Calculated properties

Ba2Pd6SbTe in C2/m, #12 | r²SCAN | unscreened plasma energy of free electrons 2.70 eV | least unscreened plasma energy over polarisations 2.46 eV | lowest plasmon 21.24 eV | sunlight absorbed by an opaque piece 52 % | daylight through a 10 nm film 31 % | width of hyperbolic range 0.00 eV